beta-Ga$_2$O$_3$ [C2/m, #12], iron–fluorine complex ($\mathrm{Fe_{Ga}}$–$\mathrm{F_{O}}$), lowest formation energy configuration for each q by HSE (remark: the pair may not be bound; the supercell may bias an open shell's anisotropy; not checked against measurements) -> (+2/+1) charge transition level above the VBM at -1.5% hydrostatic volume change 0.360 eV, (+2/+1) charge transition level above the VBM at +1.5% hydrostatic volume change 0.287 eV, ε(+2/+1) − E$_{VBM}$ at -2% biaxial (001) strain 0.428 eV, ε(+2/+1) − E$_{VBM}$ at +2% biaxial (001) strain 0.135 eV, Fermi level above E$_V$ at which the stable charge state changes between +2 and +1, at -1% strain under uniaxial stress along [100] 0.366 eV, Fermi level above E$_V$ at which the stable charge state changes between +2 and +1, at +1% strain under uniaxial stress along [100] 0.278 eV
amorphous In-Ga oxide (In:Ga = 2:1), 14 O atoms (those within 4 Å of the defect) at an O vacancy (charge 0; the missing O was bonded to 2 In and 1 Ga; nearest metals Ga at 1.6 Å, In at 1.9 Å, In at 2.6 Å, Ga at 3.1 Å and In at 3.6 Å) by r²SCAN (remark: not checked against measurements; a learned potential made the glass) -> mean O 1s ΔBE (initial state, same atoms, defective minus defect-free) -0.01 eV
interfacial Si dangling bond (O₂Si back-bonds) at the Si(111)/SiO$_2$ interface, 1.4 Å into the amorphous SiO2 from interface 1, total charge 0, reaction: Si-H + H2O → Si-OH + H2 by r²SCAN (remark: one path at one site in one model; not checked against measurements) -> initial state (IS) energy with the noninteracting neutral passivated defect and H$_2$O gas molecule as the reference -0.14 eV, transition-state energy E$_{TS}$ referenced to the isolated neutral passivated dangling bond and H$_2$O(g) 1.44 eV, final-state energy minus the summed energies of the separate neutral passivated site and gas-phase H$_2$O molecule -0.71 eV
gaseous Cr(C6H6)(CO)3⁺, doublet, cation of: (benzene)tricarbonylchromium by ωB97X-D3(BJ) -> min. Cr-C distance (centre to ligand) 1.920 Å, largest Cr–C separation between centre and ligand 2.289 Å, smallest angle subtended at chromium by two bonded carbon atoms 85 deg, largest C–Cr–C bond angle 97 deg, smallest C-Cr-C6H6 angle 123 degrees, largest C-Cr-C6H6 angle 127 degrees
ZrB$_2$ [P6/mmm, #191], vanadium diffusion via vacancies, substitutional on the Zr site, paired with V_Zr by r²SCAN (remark: this method missed its lab check; may not be converged with the cell's size) -> diffusion activation energy at constant vacancy concentration 5.24 eV
TaN [P-62m], interstitial Au by PBEsol on r2SCAN geometries (remark: not checked against measurements; may not be converged with the cell's size; it pushes an atom of N off its site) -> E$_{sol}$(Au) vs. bulk Au 9.31 eV
a Mo vacancy near the interface of amorphous HfO2 on monolayer MoS2, 3.0 Å into the monolayer MoS2 from interface 1, at a site bonded to 6 S, Fermi level at the VBM of monolayer MoS2, against bcc Mo by r2SCAN+rVV10 (remark: one site in one model; includes a wider rearrangement of the stack; the carrier is trapped on other atoms nearby; not converged with the cell's size; not checked against measurements) -> ΔE$_f$, charge state +3 4.48 eV, ΔE$_f$, charge state +1 5.81 eV, ΔE$_f$, charge state 0 6.98 eV
Cl-terminated Si(100)-(2×1) (one Cl per dimer atom), etch step Cl2(g) → Cl (held as an anion, near the surface but with no covalent bond to it) + Cl (on the site's own Si and its neighbour Ge), with the surface's Si-Ge parted (the first reaction of Cl2 near the Si-Ge back bond of (*Ge)2(*GeCl)SiCl; Ge in place of three of the site's Si neighbours), in-plane cell area of 1.18 nm² by r2SCAN+rVV10 -> scissile Cl–Cl bond length in the transition-state geometry 2.11 Å
MoC [P-6m2], Ta on Mo's site by PBEsol on r2SCAN geometries (remark: not checked against measurements) -> solution energy of Ta relative to bulk Ta and bulk Mo -0.13 eV
sapphire (Al$_2$O$_3$), substitutional technetium on the aluminum site, charge +1, spin 3/2, about C3 symmetry, nucleus: O with 3 Al at 1.86 to 2.01 Å and 1 Tc at 1.96 Å, 1.96 Å from the atom with the most spin, mean of 3 alike by HSE (remark: the sign means little, as η is near 1) -> oxygen-17 quadrupole coupling constant (QCC) 2.69 MHz, asymmetry parameter of the electric-field-gradient (EFG) tensor 0.93
aqueous cleavage of the Si-C bond of Si(OH)2-CH2 in the ring Si(OH)2CH2(SiH2CH2) (a cluster model of SiC or SiCO) by OH⁻, 3 added explicit waters, c(etchant) = 1 mol/L, along the associative path by ωB97M-V/C-PCM//B3LYP-D4 (remark: this method missed its lab check; the change with temperature is unreliable) -> log10 of the Eyring rate constant per bond (s⁻¹) at 80 °C and 1 M etchant 5.4
Pr-doped polar orthorhombic ZrO$_2$ (Pca2₁) with Pr on 12.5% of cation sites and charge-compensating vacancies on 3.12% of O sites, zero stress, one Zr$_{28}$Pr$_4$O$_{62}$ special quasirandom structure (SQS) by r²SCAN (remark: not checked against measurements; the polar phase is strongly distorted) -> a lattice parameter 5.283 Å, cell length b 5.145 Å, lattice parameter c 5.194 Å